Cu2GaAlSe4 (Ama2, no. 40) by PET-OMat-S (machine-learned potential) → transverse speed of sound in a polycrystal 2.245 km/s, elastic Debye temperature 264.9 K
Li2HgGeS3Se (P1, no. 1), P1 ordered phase, 50% dissimilar pairs by SevenNet-0 (machine-learned potential) → transverse speed of sound in a polycrystal 1.738 km/s, elastic Debye temperature 203.5 K
FeCo2Al3 (I4/mmm, no. 139), I4/mmm ordered phase, 67% dissimilar pairs by MACE-MPA-0 (machine-learned potential) → transverse speed of sound in a polycrystal 4.480 km/s, elastic Debye temperature 653.2 K
Ni2CuSn (P4/mmm, no. 123), lattice fixed to that of Pd2CuSn by r2SCAN → transverse speed of sound in a polycrystal 2.047 km/s, elastic Debye temperature 272.9 K
MnRu4Ge3 (I4/mmm, no. 139) by r2SCAN → transverse speed of sound in a polycrystal 2.595 km/s, elastic Debye temperature 365.4 K
TiTa2Mo (Immm, no. 71) by PBEsol → transverse speed of sound in a polycrystal 2.399 km/s, elastic Debye temperature 313.6 K
In2AlNAs2 (Imm2, no. 44) by PBEsol → transverse speed of sound in a polycrystal 2.304 km/s, elastic Debye temperature 278.8 K
Mg4SSe2Te (Ama2, no. 40) by PET-OMat-S (machine-learned potential) → transverse speed of sound in a polycrystal 2.166 km/s, elastic Debye temperature 239.7 K
TaMnIrRh (I-4m2, no. 119) by PBEsol → transverse speed of sound in a polycrystal 2.781 km/s, elastic Debye temperature 381.4 K
Ba2Pd2SeS3 (C2, no. 5) by MACE-MPA-0+D3(BJ) (machine-learned potential) → transverse speed of sound in a polycrystal 1.790 km/s, elastic Debye temperature 203.4 K
SrPtSbAs (Cm, no. 8) by PET-OMAD-S (machine-learned potential) → transverse speed of sound in a polycrystal 1.610 km/s, elastic Debye temperature 187.1 K
CrCuPd6 (P4/mmm, no. 123) by PBEsol (remark: not the ground state) → transverse speed of sound in a polycrystal 2.439 km/s, elastic Debye temperature 338.8 K
ScAgAlSn (Pmmm) by LDA → transverse speed of sound in a polycrystal 2.698 km/s, elastic Debye temperature 339.4 K
SnCd3Se4 (P2/c) by PET-OMat-S (machine-learned potential) → transverse speed of sound in a polycrystal 1.949 km/s, elastic Debye temperature 222.5 K
NaYSSe (R3m, no. 160) by PBEsol → transverse speed of sound in a polycrystal 2.715 km/s, elastic Debye temperature 312.9 K
Al4GaP5 (I-4, no. 82) by PBEsol → transverse speed of sound in a polycrystal 4.168 km/s, elastic Debye temperature 505.4 K
Zn2SnGeAs4 (Ama2, no. 40) by PET-OMat-S (machine-learned potential) → transverse speed of sound in a polycrystal 2.376 km/s, elastic Debye temperature 269.0 K
Sn2GeSi5 (Amm2, no. 38) by PBEsol → transverse speed of sound in a polycrystal 3.374 km/s, elastic Debye temperature 388.4 K
Y3ScGa4O12 (Pm, no. 6) by PBEsol → transverse speed of sound in a polycrystal 3.750 km/s, elastic Debye temperature 566.5 K
CaHfN2 (Pmmn, no. 59) by BLYP → transverse speed of sound in a polycrystal 2.157 km/s, elastic Debye temperature 285.3 K
CaZn2O3 (Immm, no. 71) by HSEsol → transverse speed of sound in a polycrystal 3.328 km/s, elastic Debye temperature 495.8 K
Sc2TaNbN4O2 (Pm) by PBEsol → transverse speed of sound in a polycrystal 3.016 km/s, elastic Debye temperature 443.0 K
MgMnSi (P4/nmm, no. 129) by r2SCAN → transverse speed of sound in a polycrystal 3.891 km/s, elastic Debye temperature 510.0 K
NbMoCo8Al2 (P3m1) by PBEsol → transverse speed of sound in a polycrystal 3.314 km/s, elastic Debye temperature 487.5 K
CaCuAuSn2 (P-1, no. 2) by SevenNet-0 (machine-learned potential) → transverse speed of sound in a polycrystal 1.113 km/s, elastic Debye temperature 131.7 K
VMnCo4Ga2 (R3m), R3m order with 75% unlike pairs by PET-OMat-S (machine-learned potential) → transverse speed of sound in a polycrystal 3.152 km/s, elastic Debye temperature 458.9 K
NbNi2 (Immm, no. 71) by SOGGA → transverse speed of sound in a polycrystal 2.774 km/s, elastic Debye temperature 400.4 K
titanium orthosilicate (Cmmm, no. 65) by PBEsol → transverse speed of sound in a polycrystal 5.931 km/s, elastic Debye temperature 939.7 K
CrRuCo4Al2 (R-3m, no. 166) by r2SCAN → transverse speed of sound in a polycrystal 3.736 km/s, elastic Debye temperature 543.2 K
MgZr6Al (Cmmm, no. 65), Cmmm ordering by PET-OMAD-S (machine-learned potential) → transverse speed of sound in a polycrystal 2.501 km/s, elastic Debye temperature 302.1 K
Be2Ge2P3As (C2) by PBEsol → transverse speed of sound in a polycrystal 4.019 km/s, elastic Debye temperature 506.2 K
VCu3 (P63/mmc) by PBEsol (remark: not the ground state) → transverse speed of sound in a polycrystal 2.708 km/s, elastic Debye temperature 395.1 K